Simulation summary

## InGa3Se4 (space group P3m1), Bi substituting for Se (site 4 of 4), 1 in 16
SevenNet-l3i5 (machine-learned potential) results
remark: doubtful: it includes the strain energy of another functional's geometry
energy of substitution: 1.74 eV

## rutile SnO$_2$, (001) slab, film thickness 4.8 Å
GGA-PBEsol results
electron affinity (EA): 5.71 eV
experimental value: SnO2 (P42/mnm): electron affinity = 4.3 eV

## TaMo$_3$S$_4$Se$_4$ (space group P3m1), As$_{Se}$ center (site 2 of 4), 25% As-doped
rev-vdW-DF2 results
cell length a: 3.245 Å
c lattice constant: 25.33 Å
⟨d$_{NN}$⟩ (dopant site, 3-fold coordination): 2.608 Å
change in average atomic volume: -1.282 %

## TiO (space group P6$_3$/mmc)
GFN1-xTB (tight binding) results
near-Fermi-level density of states (DOS, window half-width ≈ 0.4 eV): 1.843 states/eV per atom

## ZrS2, sheet
HSE06@PBE results
ionisation energy: 7.02 eV

## Nb2MoCN2 (space group P-6m2, no. 187), (11-20) surface, slab thickness = 4.4 Å
rev-vdW-DF2 results
remark: doubtful: it includes the strain energy of another functional's geometry
specific surface energy: 3.05 J/m^2

## Hf$_2$ZrTiO$_8$ (space group Pmm2), F$_{O}$ center (site 2 of 6), 1/16 substitution
r²SCAN results
net μ$_{spin}$ per cell: 1 μ_B
largest atomic spin magnetic moment: 0.783 μ_B

## GaAl5N6 (space group P31m), (10-10) surface, 9.4 Å film
GGA-PBE results
electron affinity (EA): 3.08 eV

## NaO$_3$Br (space group P2$_1$3)
HSE06@PBE results
calculated min. direct gap: 6.295 eV

## Fe$_3$Ni$_2$ (space group R-3m), (10-11) slab, film thickness 9.9 Å
GGA-PBEsol results
calculated band gap: 0.00 eV

## Cd$_2$ZnHgSe$_4$ (space group Pc)
Stillinger-Weber (force field) results
K$_0$: 57 GPa

## ordered Mg$_{0.5}$Zn$_{0.5}$O (space group P3m1), Mg$_{Zn}^{×}$ center (site 2 of 4), relative to the pure elements, supercell of 48 atoms
SevenNet-l3i5+D3(BJ) (machine-learned potential) results
ΔE$_f$: -2.52 eV

## ordered W$_{0.5}$Mo$_{0.5}$Te$_2$ (space group Pmn2$_1$), 2D slab, 2L
r²SCAN results
near-Fermi-level density of states (DOS, window half-width ≈ 0.2 eV): 0.181 states/eV per atom

## CoNiTe$_4$ (space group P-3m1), (10-10) slab, film thickness 6.6 Å
MACE-MPA-0 (machine-learned potential) results
specific surface energy: 0.38 J/m^2

## NiSi$_2$ (space group Fm-3m), (110) slab, film thickness 5.8 Å
GGA-PBE results
mean nearest-neighbor separation: 2.338 Å
z$_{max}$ − z$_{min}$ of the slab's atomic positions: 3.993 Å
minimum interatomic distance: 2.315 Å

## InAl2P3 (space group P3m1), (11-20) surface, 5.9 Å film
GGA-PBEsol results
ionisation energy: 5.55 eV

## ordered ZnSe$_{0.2}$Te$_{0.8}$ (space group R3m)
r2SCAN+D3(BJ) results
electron effective mass: 0.14 m_e

## ordered GaSe$_{0.625}$S$_{0.375}$ (space group P3m1)
HSE06@PBE results
calculated widest band gap in the vicinity of the Fermi level: 1.795 eV
calculated energy gap between occupied and unoccupied states: 1.795 eV

## CuPt-type In$_{0.5}$Ga$_{0.5}$P, (11-20) slab, film thickness 6.0 Å
PBEsol+D3(BJ) results
remark: doubtful: it includes the strain energy of another functional's geometry
specific surface energy: 1.04 J/m^2

## ordered Hf$_{0.25}$Zr$_{0.75}$S$_2$ (space group P1), Va$_{Zr}^{×}$ center (site 1 of 3), relative to the pure elements, supercell of 24 atoms
r²SCAN results
remark: doubtful: it includes the strain energy of another functional's geometry
ΔE$_f$: 8.17 eV

## Mg$_4$AlInB$_{12}$ (space group Immm)
DFT-LDA results
near-Fermi-level density of states (DOS, window half-width ≈ 0.4 eV): 0.166 states/eV per atom

## BiSbSTe$_2$ (space group R3m)
HSE03 results
calculated min. direct gap: 0.615 eV

## SnBiInTe$_4$ (space group R3m), 2D slab, 1 ML
DFT-LDA results
remark: doubtful
electron affinity (EA): 4.72 eV

## Sn$_3$PbSeS$_3$ (space group P4/mmm)
PET-MAD-S 1.6 (machine-learned potential) results
remark: doubtful: the cell and its end members may not have kept one structure
mixing energy relative to Pb$_4$SeS$_3$ and Sn$_4$SeS$_3$ in the Pm-3m structure: 6.604 meV per atom